1. Ta4FeSi(211) surface [P4/mcc, No. 124]: DFT-r2SCAN (remark: on (211), next to Ta) dissociation barrier of adsorbed H2O (r2SCAN) 0.27 eV, energy of the H2O dissociation transition state with the r2SCAN functional -0.932 eV